When Ti3WSi4 (Pmmm) is calculated with DFT (PBEsol), the density is 6.429 g cm⁻³, the ⟨d$_{NN}$⟩ is 2.553 angstrom, the cell length a is 3.477 angstrom, the unit-cell parameter b is 4.355 angstrom, the c lattice constant is 7.502 angstrom and the average distance from the W site to its 12 nearest neighbors is 2.741 angstrom.